MoWRu2Ni4Si10 (space group C2, No. 5) by r2SCAN -> ⟨dNN⟩ (Mo site, 4-fold coordination) 2.437 angstrom